Compound & Symmetry & Method & Density of states within about 0.2 eV of the Fermi level [states/eV per atom] & Spin polarisation near the Fermi level [%] & Largest spin moment on one atom [μB] \\
\hline
tetragonal BaNbMnSb2 & I-4m2 & PBE & 0.563 & -28.14 & 3.620 \\